Compound & Space group & Case & Method & Result \\
\hline
HfSn3O8 & C222 & - & r2SCAN & electron effective mass 0.34 m_0 \\
NbSe2 & - & 2D form & PBE & D(E) averaged from about 0.2 eV below to about 0.2 eV above EF 0.872 states/eV per atom \\